Relaxed structures from a DFT study of these cases:
- (cyclopentadienyl)tris(dimethylamido)zirconium adsorbed on a full inhibitor layer of butanethiol (bound by BuSH + OH* → C4H9S* + H2O; 3.3 per nm²) on amorphous HfO2 with 6.7 OH per nm²
- the reaction [C4H9S]* + ZrCp(NMe2)3 → NMe2* + [C4H9S]Zr(C5H5)(NMe2)2 (ZrCp(NMe2)3 = (cyclopentadienyl)tris(dimethylamido)zirconium) at a full inhibitor layer of butanethiol (bound by BuSH + OH* → C4H9S* + H2O; 3.3 per nm²) on amorphous HfO2 with 6.7 OH per nm²
- the reaction O-H* + ZrCp(NMe2)3 → O-Zr(C5H5)(NMe2)2* + HNMe2 (ZrCp(NMe2)3 = (cyclopentadienyl)tris(dimethylamido)zirconium) at a full inhibitor layer of butanethiol (bound by BuSH + OH* → C4H9S* + H2O; 3.3 per nm²) on amorphous HfO2 with 6.7 OH per nm²
- (cyclopentadienyl)tris(dimethylamido)zirconium adsorbed on a full inhibitor layer of butanethiol (bound by BuSH + OH* → C4H9S* + H2O; 3.3 per nm²), less one molecule per cell, on amorphous HfO2 with 6.7 OH per nm²
- the reaction O-H* + ZrCp(NMe2)3 → O-Zr(C5H5)(NMe2)2* + HNMe2 (ZrCp(NMe2)3 = (cyclopentadienyl)tris(dimethylamido)zirconium) at a full inhibitor layer of butanethiol (bound by BuSH + OH* → C4H9S* + H2O; 3.3 per nm²), less one molecule per cell, on amorphous HfO2 with 6.7 OH per nm²
- the reaction [C4H9S]* + ZrCp(NMe2)3 → NMe2* + [C4H9S]Zr(C5H5)(NMe2)2 (ZrCp(NMe2)3 = (cyclopentadienyl)tris(dimethylamido)zirconium) at a full inhibitor layer of butanethiol (bound by BuSH + OH* → C4H9S* + H2O; 3.3 per nm²), less one molecule per cell, on amorphous HfO2 with 6.7 OH per nm²

They can include metastable forms and reference structures, such as a clean host or a free molecule. Learned potentials proposed many of the starting structures, and made any amorphous part.

A slab (C23H61Hf28N3O60S3Zr), relaxed in r2SCAN+rVV10 with the first 49 atoms held:
179
Lattice="11.0452 0 0 -0.3012 10.8186 0 0 0 32.5" pbc="T T F"
H 3.936 6.808 6
O 4.147 7.473 6.655
H 0.503 1.544 7.021
H 2.618 3.776 7.005
O 1.034 0.885 7.479
O 1.971 3.436 7.627
H 6.892 8.544 7.691
O 1.544 9.102 7.87
O 9.528 8.735 8.066
Hf 3.057 7.979 8.209
H 4.377 10.627 8.22
O 2.018 6.307 8.3
O 4.565 9.685 8.312
O 6.901 8.257 8.61
Hf -0.088 9.996 8.559
O 10.165 4.413 8.75
Hf 2.333 1.742 8.914
O 4.261 1.958 8.916
Hf 1.026 4.792 8.981
H 6.879 6.044 8.958
O 9.872 0.572 9.287
O 6.962 5.309 9.578
O 7.571 2.533 9.751
Hf 8.725 8.243 9.782
O 1.72 0.124 9.932
Hf 5.617 9.168 10.042
O 1.548 3.061 10.13
Hf 8.717 4.309 10.109
O 3.958 7.954 10.117
Hf 5.618 2.347 10.356
O 9.403 6.454 10.389
O 10.53 9.066 10.431
O 5.564 0.263 10.567
Hf 8.797 1.012 10.78
O 7.66 9.826 10.836
O 0.983 5.385 10.872
O 5.046 4.194 10.951
O 6.887 7.56 10.973
O 9.74 2.813 11.216
Hf 6.206 5.764 11.69
O 1.466 8.172 11.661
Hf 0.733 10.249 11.7
Hf -0.152 6.857 11.828
Hf 0.517 3.438 11.92
O 7.726 4.499 11.956
O 4.279 2.079 12.061
O 6.846 1.814 12.203
Hf 3.387 7.977 12.179
O 5.192 9.052 12.168
O 9.974 0.192 12.258
O 1.014 1.503 12.363
O 4.175 6.148 12.356
O 10.277 5.03 12.599
O 2.801 10.183 12.595
Hf 5.133 0.314 12.681
Hf 7.371 8.712 12.74
Hf 4.026 3.961 12.798
O 9.389 8.117 12.795
O 2.044 4.145 13.188
O 6.801 6.872 13.405
O 6.66 10.452 13.533
Hf 7.381 3.186 13.593
O 5.774 4.39 13.608
O 0.426 9.895 13.708
O 0.388 6.851 13.905
Hf 10.783 1.075 13.994
O 8.845 1.802 14.286
O -0.021 3.148 14.25
O 3.035 8.06 14.265
O 3.791 2.784 14.544
O 4.419 0.148 14.647
Hf 10.266 5.137 14.581
Hf 10.132 8.604 14.739
Hf 2.221 10.073 14.741
O 8.267 4.746 14.812
O 7.883 8.707 14.919
O 6.457 1.926 15.028
Hf 7.888 0.254 15.146
O 1.558 1.157 15.079
Hf 1.925 3.342 15.141
Hf 7.48 6.657 15.28
H 4.868 7.479 15.265
O 9.578 10.532 15.349
Hf 1.899 6.809 15.422
O 3.26 5.178 15.51
O 9.503 6.835 15.596
O 0.79 5.033 15.846
O 0.909 8.596 15.822
O 5.464 7.029 15.889
Hf 4.637 1.707 15.982
H 6.303 3.578 16.705
O 2.891 2.708 16.939
O 5.352 3.559 16.855
Hf 4.503 5.492 17.044
H 8.075 3.82 17.082
O 3.001 7.117 17.158
S 3.105 10.404 17.241
H 10.309 3.007 17.287
S 6.807 0.51 17.411
H 1.084 0.191 17.462
H 3.113 8.025 17.485
H 2.413 2.148 17.558
H 9.924 5.467 17.671
S 7.098 5.923 17.755
H 7.347 9.134 17.923
C 8.087 4.404 18.01
H 5.581 9.207 17.996
H 0.981 8.627 18.242
C 1.55 10.694 18.176
C 10.404 3.455 18.288
C 6.498 9.721 18.285
H 0.406 3.76 18.382
C 9.536 4.71 18.357
H 7.596 3.82 18.788
H 2.042 0.685 18.886
O 3.922 5.131 18.857
C 1.089 9.461 18.94
H 10.068 10.055 18.906
H 9.072 1.96 19.141
C 10.047 2.413 19.338
H 10.781 1.608 19.359
H 9.587 5.142 19.363
H 4.877 2.633 19.516
H 2.282 3.111 19.487
H 4.72 7.856 19.468
H 3.41 5.519 19.574
H 10.086 7.657 19.62
C -0.244 9.704 19.644
H 1.853 9.181 19.676
C 6.587 9.911 19.789
H 1.011 5.962 20.006
H 7.536 10.405 20.027
H 7.18 7.864 20.112
H 5.786 10.586 20.109
C 4.183 2.313 20.279
C 2.792 2.549 20.253
H 10.011 2.863 20.336
C 10.272 8.46 20.34
H -0.129 10.513 20.374
H 0.801 4.284 20.535
C 5.065 8.006 20.494
C 6.472 8.584 20.537
H 6.408 3.8 20.556
H 7.005 5.438 20.834
C 1.005 5.294 20.883
H 9.335 8.662 20.862
H 5.012 7.034 20.989
H 4.359 8.685 20.981
H -0.055 8.088 21.074
C 6.692 4.507 21.334
C 2.225 1.999 21.428
C 4.485 1.638 21.485
H 0.155 5.61 21.51
H 2.421 7.458 21.467
N 2.246 5.348 21.62
H 6.769 8.735 21.58
H 1.182 2.035 21.711
H 5.469 1.342 21.818
H 7.577 4.107 21.858
C 3.273 1.436 22.192
Zr 3.666 3.946 22.21
N 5.593 4.733 22.247
C 2.415 6.659 22.222
H 3.358 6.727 22.773
H 6.298 6.622 22.906
H 1.599 6.88 22.929
H 3.17 0.957 23.155
C 6.005 5.639 23.306
H 6.876 5.243 23.852
H 5.199 5.791 24.027
N 3.235 3.934 24.225
H 1.278 4.669 24.164
H 5.11 3.067 24.613
C 1.96 4.174 24.858
C 4.161 3.272 25.12
H 1.484 3.24 25.197
H 3.764 2.316 25.496
H 2.068 4.817 25.746
H 4.388 3.897 25.996

A slab (C23H61Hf28N3O60S3Zr), relaxed in r2SCAN+rVV10 with the first 49 atoms held:
179
Lattice="11.0452 0 0 -0.3012 10.8186 0 0 0 32.5" pbc="T T F"
H 3.936 6.808 6
O 4.147 7.473 6.655
H 0.503 1.544 7.021
H 2.618 3.776 7.005
O 1.034 0.885 7.479
O 1.971 3.436 7.627
H 6.892 8.544 7.691
O 1.544 9.102 7.87
O 9.528 8.735 8.066
Hf 3.057 7.979 8.209
H 4.377 10.627 8.22
O 2.018 6.307 8.3
O 4.565 9.685 8.312
O 6.901 8.257 8.61
Hf -0.088 9.996 8.559
O 10.165 4.413 8.75
Hf 2.333 1.742 8.914
O 4.261 1.958 8.916
Hf 1.026 4.792 8.981
H 6.879 6.044 8.958
O 9.872 0.572 9.287
O 6.962 5.309 9.578
O 7.571 2.533 9.751
Hf 8.725 8.243 9.782
O 1.72 0.124 9.932
Hf 5.617 9.168 10.042
O 1.548 3.061 10.13
Hf 8.717 4.309 10.109
O 3.958 7.954 10.117
Hf 5.618 2.347 10.356
O 9.403 6.454 10.389
O 10.53 9.066 10.431
O 5.564 0.263 10.567
Hf 8.797 1.012 10.78
O 7.66 9.826 10.836
O 0.983 5.385 10.872
O 5.046 4.194 10.951
O 6.887 7.56 10.973
O 9.74 2.813 11.216
Hf 6.206 5.764 11.69
O 1.466 8.172 11.661
Hf 0.733 10.249 11.7
Hf -0.152 6.857 11.828
Hf 0.517 3.438 11.92
O 7.726 4.499 11.956
O 4.279 2.079 12.061
O 6.846 1.814 12.203
Hf 3.387 7.977 12.179
O 5.192 9.052 12.168
O 9.966 0.192 12.263
O 1.004 1.501 12.36
O 4.179 6.15 12.359
O 10.278 5.029 12.61
O 2.802 10.187 12.588
Hf 5.132 0.315 12.681
Hf 7.377 8.716 12.737
Hf 4.022 3.961 12.804
O 9.396 8.119 12.794
O 2.037 4.129 13.186
O 6.825 6.867 13.397
O 6.661 10.45 13.541
Hf 7.385 3.184 13.589
O 5.775 4.384 13.616
O 0.425 9.899 13.71
O 0.394 6.848 13.905
Hf 10.78 1.074 13.996
O 8.842 1.802 14.286
O -0.026 3.144 14.272
O 3.035 8.068 14.26
O 3.784 2.759 14.53
O 4.425 0.148 14.643
Hf 10.277 5.128 14.592
Hf 10.131 8.611 14.739
Hf 2.226 10.083 14.738
O 8.273 4.738 14.828
O 7.894 8.703 14.912
O 6.461 1.923 15.039
O 1.575 1.163 15.065
Hf 7.877 0.266 15.157
Hf 1.932 3.324 15.151
H 4.89 7.5 15.181
Hf 7.494 6.659 15.27
O 3.284 5.198 15.413
Hf 1.891 6.825 15.414
O 9.574 10.536 15.352
O 9.514 6.834 15.601
O 5.476 7.06 15.822
O 0.909 8.598 15.823
O 0.816 5.036 15.855
Hf 4.619 1.705 15.99
H 6.313 3.574 16.495
O 5.39 3.575 16.777
Hf 4.502 5.5 16.931
O 2.877 2.691 16.955
O 3.045 7.132 17.14
H 8.049 3.845 17.209
S 3.088 10.418 17.221
H 1.095 0.287 17.405
S 6.79 0.443 17.443
H 3.182 8.065 17.391
H 10.304 3.076 17.464
H 3.056 3.327 17.682
H 9.875 5.544 17.737
H 5.643 9.022 17.707
H 7.408 9.065 17.67
S 7.051 5.972 17.766
C 8.051 4.472 18.106
C 6.521 9.54 18.096
C 1.539 10.784 18.136
H 0.999 8.715 18.254
C 10.388 3.572 18.443
H 0.386 3.893 18.522
O 3.656 4.79 18.537
C 9.494 4.811 18.454
H 2.058 0.809 18.79
H 10.027 10.146 18.796
H 7.552 3.919 18.902
C 1.057 9.578 18.923
H 9.081 2.109 19.394
H 3.299 5.056 19.428
H 9.532 5.29 19.44
C 10.061 2.571 19.542
H 10.06 7.739 19.47
H 10.796 1.767 19.566
C 6.574 9.457 19.611
C 10.732 9.797 19.561
H 5.001 2.888 19.653
H 2.874 7.326 19.746
H 1.786 9.337 19.704
H 1.009 5.817 19.844
H 6.841 8.421 19.857
H 4.462 9.219 19.879
H 2.367 2.657 20.008
H 7.39 10.087 19.985
H 5.315 0.04 20.108
C 10.203 8.528 20.214
C 5.273 9.816 20.31
H -0.248 10.596 20.309
H 5.96 5.123 20.395
H 10.06 3.059 20.523
C 4.521 2.551 20.561
C 3.12 2.422 20.746
C 3.188 6.999 20.747
H 9.246 8.694 20.711
C 1.34 5.483 20.84
H 4.274 7.089 20.808
H 1.037 4.44 20.962
N 2.777 5.626 20.993
H -0.136 8.154 20.961
H 6.882 6.431 21.122
H 7.416 4.753 21.345
C 6.527 5.403 21.291
H 2.753 7.706 21.473
H 0.786 6.079 21.58
C 5.156 2.173 21.766
C 5.357 9.578 21.812
H 6.222 2.164 21.944
H 5.596 8.533 22.031
C 2.892 1.972 22.063
Zr 3.915 4.339 22.233
H 4.416 9.821 22.308
H 6.138 10.196 22.263
H 1.927 1.796 22.516
N 5.706 5.312 22.48
C 4.152 1.831 22.699
H 3.348 6.496 23.622
H 6.787 6.729 23.605
H 4.319 1.517 23.719
C 6.43 5.691 23.67
H 7.315 5.055 23.83
N 3.019 4.452 24.069
C 2.862 5.866 24.38
H 1.805 6.163 24.423
H 5.791 5.605 24.551
H 2.511 2.568 24.822
C 2.39 3.623 25.065
H 1.313 3.834 25.146
H 3.324 6.119 25.345
H 2.826 3.794 26.06

A slab (C23H61Hf28N3O60S3Zr), relaxed in r2SCAN+rVV10 with the first 49 atoms held:
179
Lattice="11.0452 0 0 -0.3012 10.8186 0 0 0 32.5" pbc="T T F"
H 3.936 6.808 6
O 4.147 7.473 6.655
H 0.503 1.544 7.021
H 2.618 3.776 7.005
O 1.034 0.885 7.479
O 1.971 3.436 7.627
H 6.892 8.544 7.691
O 1.544 9.102 7.87
O 9.528 8.735 8.066
Hf 3.057 7.979 8.209
H 4.377 10.627 8.22
O 2.018 6.307 8.3
O 4.565 9.685 8.312
O 6.901 8.257 8.61
Hf -0.088 9.996 8.559
O 10.165 4.413 8.75
Hf 2.333 1.742 8.914
O 4.261 1.958 8.916
Hf 1.026 4.792 8.981
H 6.879 6.044 8.958
O 9.872 0.572 9.287
O 6.962 5.309 9.578
O 7.571 2.533 9.751
Hf 8.725 8.243 9.782
O 1.72 0.124 9.932
Hf 5.617 9.168 10.042
O 1.548 3.061 10.13
Hf 8.717 4.309 10.109
O 3.958 7.954 10.117
Hf 5.618 2.347 10.356
O 9.403 6.454 10.389
O 10.53 9.066 10.431
O 5.564 0.263 10.567
Hf 8.797 1.012 10.78
O 7.66 9.826 10.836
O 0.983 5.385 10.872
O 5.046 4.194 10.951
O 6.887 7.56 10.973
O 9.74 2.813 11.216
Hf 6.206 5.764 11.69
O 1.466 8.172 11.661
Hf 0.733 10.249 11.7
Hf -0.152 6.857 11.828
Hf 0.517 3.438 11.92
O 7.726 4.499 11.956
O 4.279 2.079 12.061
O 6.846 1.814 12.203
Hf 3.387 7.977 12.179
O 5.192 9.052 12.168
O 9.968 0.191 12.262
O 1.006 1.502 12.361
O 4.18 6.151 12.361
O 10.278 5.029 12.61
O 2.802 10.187 12.589
Hf 5.131 0.315 12.682
Hf 7.378 8.716 12.737
Hf 4.023 3.961 12.804
O 9.397 8.12 12.793
O 2.037 4.128 13.186
O 6.824 6.867 13.395
O 6.661 10.449 13.539
Hf 7.386 3.184 13.588
O 5.776 4.385 13.616
O 0.426 9.899 13.711
O 0.394 6.847 13.905
Hf 10.781 1.074 13.997
O 8.843 1.802 14.284
O -0.025 3.144 14.272
O 3.034 8.068 14.261
O 3.785 2.758 14.529
O 4.425 0.146 14.645
Hf 10.276 5.127 14.593
Hf 10.132 8.61 14.739
Hf 2.225 10.083 14.742
O 8.272 4.738 14.831
O 7.894 8.703 14.911
O 6.462 1.92 15.033
O 1.575 1.163 15.067
Hf 7.878 0.265 15.154
Hf 1.933 3.325 15.151
H 4.884 7.496 15.172
Hf 7.493 6.661 15.27
O 9.574 10.536 15.35
O 3.282 5.197 15.408
Hf 1.89 6.823 15.414
O 9.514 6.834 15.6
O 5.472 7.059 15.814
O 0.909 8.598 15.825
O 0.813 5.034 15.857
Hf 4.625 1.707 15.989
H 6.329 3.577 16.503
O 5.403 3.577 16.771
Hf 4.507 5.495 16.924
O 2.887 2.698 16.953
O 3.039 7.124 17.141
H 8.093 3.894 17.242
S 3.091 10.424 17.228
S 6.792 0.445 17.44
H 3.168 8.056 17.397
H 1.131 0.377 17.452
H 10.343 3.122 17.643
H 7.301 9.014 17.587
H 3.059 3.326 17.689
H 9.885 5.609 17.748
S 7.04 6.001 17.768
H 5.546 9.079 17.78
C 8.069 4.53 18.133
C 6.487 9.541 18.088
C 1.872 0.017 18.169
H 0.86 8.814 18.284
O 3.676 4.788 18.542
C 9.497 4.912 18.497
C 10.408 3.689 18.583
H 0.399 4.033 18.649
H 2.133 0.845 18.83
H 7.574 3.973 18.928
C 1.044 9.652 18.963
H 10.062 10.381 18.991
H 3.317 5.128 19.41
H 9.502 5.448 19.454
H 9.095 2.304 19.635
C 6.669 9.459 19.591
H 1.146 6.263 19.724
H 3.229 7.483 19.674
H 1.801 9.328 19.685
C -0.242 10.003 19.707
H 10.807 1.968 19.841
H 4.634 2.654 19.818
C 10.076 2.771 19.752
H 9.987 7.994 19.802
H 6.847 8.402 19.831
H 7.576 10.001 19.879
H 1.989 2.956 19.985
H 4.571 9.478 20.04
H 5.641 0.215 20.199
H 0.263 0.004 20.404
H 5.852 4.77 20.402
C 5.483 9.968 20.394
C 10.232 8.821 20.476
C 4.036 2.46 20.699
H 10.071 3.331 20.694
C 1.401 5.9 20.732
C 3.458 7.12 20.686
C 2.63 2.621 20.786
H 4.544 7.054 20.783
H 0.94 4.918 20.862
N 2.84 5.825 20.921
H 9.324 9.091 21.018
H 6.952 5.969 21.068
H -0.089 8.453 21.204
C 6.456 5.011 21.286
H 7.242 4.244 21.38
H 3.104 7.888 21.393
H 0.932 6.585 21.452
C 5.662 9.725 21.887
C 4.506 2.028 21.96
C 2.232 2.293 22.099
H 5.803 8.661 22.095
H 5.534 1.826 22.22
Zr 3.704 4.419 22.249
H 6.543 10.251 22.268
H 1.224 2.332 22.485
N 5.629 5.097 22.473
H 4.795 10.067 22.456
C 3.394 1.94 22.83
H 6.894 6.407 23.538
H 3.543 6.706 23.533
C 6.397 5.431 23.649
H 7.185 4.688 23.846
H 3.432 1.653 23.87
N 2.789 4.792 24.04
H 1.919 6.726 24.238
C 2.897 6.225 24.28
H 5.75 5.477 24.527
H 1.877 3.089 24.84
C 1.962 4.157 25.034
H 0.947 4.582 25.048
H 3.342 6.434 25.264
H 2.377 4.288 26.044

A slab (C12H38Hf28O60S3), relaxed in r2SCAN+rVV10 with the first 49 atoms held:
141
Lattice="11.0452 0 0 -0.3012 10.8186 0 0 0 30" pbc="T T F"
H 3.936 6.808 6
O 4.147 7.473 6.655
H 0.503 1.544 7.021
H 2.618 3.776 7.005
O 1.034 0.885 7.479
O 1.971 3.436 7.627
H 6.892 8.544 7.691
O 1.544 9.102 7.87
O 9.528 8.735 8.066
Hf 3.057 7.979 8.209
H 4.377 10.627 8.22
O 2.018 6.307 8.3
O 4.565 9.685 8.312
O 6.901 8.257 8.61
Hf -0.088 9.996 8.559
O 10.165 4.413 8.75
Hf 2.333 1.742 8.914
O 4.261 1.958 8.916
Hf 1.026 4.792 8.981
H 6.879 6.044 8.958
O 9.872 0.572 9.287
O 6.962 5.309 9.578
O 7.571 2.533 9.751
Hf 8.725 8.243 9.782
O 1.72 0.124 9.932
Hf 5.617 9.168 10.042
O 1.548 3.061 10.13
Hf 8.717 4.309 10.109
O 3.958 7.954 10.117
Hf 5.618 2.347 10.356
O 9.403 6.454 10.389
O 10.53 9.066 10.431
O 5.564 0.263 10.567
Hf 8.797 1.012 10.78
O 7.66 9.826 10.836
O 0.983 5.385 10.872
O 5.046 4.194 10.951
O 6.887 7.56 10.973
O 9.74 2.813 11.216
Hf 6.206 5.764 11.69
O 1.466 8.172 11.661
Hf 0.733 10.249 11.7
Hf -0.152 6.857 11.828
Hf 0.517 3.438 11.92
O 7.726 4.499 11.956
O 4.279 2.079 12.061
O 6.846 1.814 12.203
Hf 3.387 7.977 12.179
O 5.192 9.052 12.168
O 9.967 0.19 12.26
O 1.005 1.501 12.36
O 4.177 6.15 12.357
O 10.28 5.031 12.61
O 2.801 10.187 12.587
Hf 5.132 0.316 12.682
Hf 7.375 8.714 12.736
Hf 4.024 3.962 12.804
O 9.396 8.117 12.795
O 2.038 4.127 13.184
O 6.819 6.869 13.401
O 6.662 10.447 13.537
Hf 7.38 3.183 13.599
O 5.775 4.39 13.616
O 0.424 9.898 13.708
O 0.397 6.847 13.904
Hf 10.778 1.073 13.994
O 8.84 1.795 14.284
O -0.027 3.142 14.27
O 3.044 8.069 14.261
O 3.791 2.763 14.533
O 4.423 0.147 14.642
Hf 10.281 5.127 14.592
Hf 10.133 8.608 14.736
Hf 2.224 10.085 14.739
O 8.277 4.742 14.822
O 7.896 8.705 14.914
O 6.458 1.916 15.035
O 1.573 1.161 15.061
Hf 1.934 3.315 15.146
Hf 7.882 0.252 15.153
H 4.891 7.535 15.194
Hf 7.496 6.661 15.274
O 3.307 5.21 15.393
Hf 1.899 6.823 15.405
O 9.578 10.533 15.351
O 9.517 6.834 15.603
O 0.83 5.034 15.848
O 5.472 7.082 15.832
O 0.916 8.595 15.812
Hf 4.628 1.702 15.994
O 5.362 3.572 16.831
H 6.323 3.553 16.778
O 2.868 2.687 16.943
Hf 4.515 5.5 16.912
H 8.099 3.878 17.208
O 3.027 7.108 17.158
S 3.109 10.415 17.214
S 6.785 0.507 17.42
H 3.168 8.037 17.418
H 1.19 0.439 17.518
H 10.438 3.182 17.553
H 3.016 3.295 17.696
H 9.878 5.587 17.809
S 7.045 5.983 17.762
H 5.596 9.174 18.007
C 8.057 4.492 18.116
H 0.959 8.769 18.088
H 7.365 9.192 18.068
C 1.609 10.799 18.2
C 6.463 9.741 18.351
O 3.583 4.829 18.543
C 9.48 4.854 18.519
C 10.399 3.634 18.555
H 10.06 10.276 18.69
H 0.373 3.976 18.764
C 1.032 9.549 18.848
H 2.197 0.732 18.939
H 7.539 3.927 18.892
H 2.921 5.364 18.986
H 9.89 7.814 18.967
H 9.05 2.087 19.286
C 10.686 9.772 19.437
H 9.465 5.342 19.499
H 10.746 1.799 19.648
C 9.986 2.576 19.57
H 1.713 9.182 19.625
C 10.031 8.457 19.841
H 5.334 0.783 19.867
C 6.418 9.955 19.855
H 4.281 10.031 20.046
H 7.294 10.538 20.166
H 9.053 8.612 20.3
H 6.516 8.968 20.325
H 10.74 10.446 20.299
C 5.146 10.627 20.356
H 9.851 3.016 20.562
H 10.653 7.911 20.556
C 5.147 10.805 21.868
H 4.53 0.464 22.216
H 6.288 0.607 22.19
H 5.236 9.842 22.377

A slab (C12H38Hf28O60S3), relaxed in r2SCAN+rVV10 with the first 49 atoms held:
141
Lattice="11.0452 0 0 -0.3012 10.8186 0 0 0 30" pbc="T T F"
H 3.936 6.808 6
O 4.147 7.473 6.655
H 0.503 1.544 7.021
H 2.618 3.776 7.005
O 1.034 0.885 7.479
O 1.971 3.436 7.627
H 6.892 8.544 7.691
O 1.544 9.102 7.87
O 9.528 8.735 8.066
Hf 3.057 7.979 8.209
H 4.377 10.627 8.22
O 2.018 6.307 8.3
O 4.565 9.685 8.312
O 6.901 8.257 8.61
Hf -0.088 9.996 8.559
O 10.165 4.413 8.75
Hf 2.333 1.742 8.914
O 4.261 1.958 8.916
Hf 1.026 4.792 8.981
H 6.879 6.044 8.958
O 9.872 0.572 9.287
O 6.962 5.309 9.578
O 7.571 2.533 9.751
Hf 8.725 8.243 9.782
O 1.72 0.124 9.932
Hf 5.617 9.168 10.042
O 1.548 3.061 10.13
Hf 8.717 4.309 10.109
O 3.958 7.954 10.117
Hf 5.618 2.347 10.356
O 9.403 6.454 10.389
O 10.53 9.066 10.431
O 5.564 0.263 10.567
Hf 8.797 1.012 10.78
O 7.66 9.826 10.836
O 0.983 5.385 10.872
O 5.046 4.194 10.951
O 6.887 7.56 10.973
O 9.74 2.813 11.216
Hf 6.206 5.764 11.69
O 1.466 8.172 11.661
Hf 0.733 10.249 11.7
Hf -0.152 6.857 11.828
Hf 0.517 3.438 11.92
O 7.726 4.499 11.956
O 4.279 2.079 12.061
O 6.846 1.814 12.203
Hf 3.387 7.977 12.179
O 5.192 9.052 12.168
O 9.966 0.19 12.263
O 1.004 1.5 12.361
O 4.179 6.151 12.36
O 10.279 5.03 12.61
O 2.801 10.187 12.59
Hf 5.13 0.317 12.682
Hf 7.377 8.716 12.735
Hf 4.023 3.962 12.804
O 9.397 8.118 12.796
O 2.038 4.13 13.185
O 6.824 6.869 13.397
O 6.661 10.449 13.538
Hf 7.383 3.183 13.594
O 5.776 4.388 13.614
O 0.424 9.899 13.71
O 0.397 6.843 13.906
Hf 10.777 1.073 13.995
O 8.84 1.796 14.286
O -0.027 3.143 14.267
O 3.04 8.068 14.265
O 3.788 2.761 14.528
O 4.423 0.145 14.647
Hf 10.278 5.125 14.593
Hf 10.131 8.61 14.739
Hf 2.223 10.084 14.741
O 8.276 4.741 14.824
O 7.893 8.706 14.915
O 6.462 1.918 15.033
O 1.574 1.164 15.064
Hf 1.935 3.319 15.144
Hf 7.877 0.254 15.155
H 4.881 7.513 15.166
Hf 7.496 6.662 15.27
O 3.294 5.211 15.402
Hf 1.892 6.821 15.409
O 9.575 10.534 15.352
O 9.515 6.833 15.602
O 5.466 7.078 15.813
O 0.913 8.597 15.815
O 0.818 5.026 15.859
Hf 4.631 1.704 15.994
H 6.327 3.574 16.663
O 5.371 3.587 16.789
O 2.884 2.702 16.945
Hf 4.519 5.508 16.914
H 8.073 3.877 17.196
O 3.016 7.102 17.166
S 3.078 10.433 17.23
S 6.761 0.479 17.426
H 3.133 8.027 17.448
H 1.198 0.564 17.457
H 5.589 9.068 17.608
H 3.039 3.297 17.705
H 10.28 2.993 17.803
S 7.034 5.985 17.753
H 9.889 5.455 17.919
C 7.991 4.465 18.117
H 0.811 8.895 18.091
C 1.87 0.076 18.166
C 6.249 9.667 18.238
H 7.227 9.18 18.265
H 9.97 10.49 18.495
H 1.075 4.485 18.575
O 3.684 4.836 18.587
C 9.388 4.775 18.618
C 10.218 3.505 18.774
H 7.421 3.885 18.844
C 0.894 9.701 18.822
H 2.174 0.821 18.903
H 3.05 5.339 19.101
H 9.672 8.08 19.076
C 0.573 3.816 19.277
C 10.539 10.052 19.324
H 9.71 2.808 19.449
H 1.18 2.915 19.374
H 4.563 7.972 19.533
H 9.327 5.304 19.575
H 1.509 9.328 19.65
C 5.67 9.806 19.635
H 4.786 10.452 19.59
C 9.8 8.832 19.86
H 10.901 0.008 20.097
H 6.152 7.793 20.243
C 5.278 8.452 20.215
H 8.807 9.093 20.235
H 0.537 4.307 20.253
H 6.394 10.305 20.288
H 10.352 8.363 20.679
C 4.66 8.569 21.601
H 3.773 9.206 21.579
H 4.364 7.593 21.99
H 5.365 9.011 22.308
